Task: estimate the DFT-HSE06 result for CdSb₂Zn (Pca2₁).
Answer: theoretical energy gap 0.44 eV

Task: estimate the G₀W₀@r²SCAN result for O₂₃Zr₁₂ (P1) (gap: G0W0, wavelength: 230, thickness: 500).
Answer: theoretical target G0W0 bandgap for the scissors-shifted spectrum 2.51 eV and theoretical G₀W₀ gap 2.51 eV